DFT results

[PET-OMat-S (machine-learned potential)] NiO₂F in C222₁ (remark: without LO-TO splitting): top zone-centre optical mode = 1133 cm-1
[GGA-PBEsol] Pb₃CdSe₄ in C2/m, -0.75% biaxial strain in the (010) plane (remark: without LO-TO splitting): top zone-centre optical mode = 152 cm-1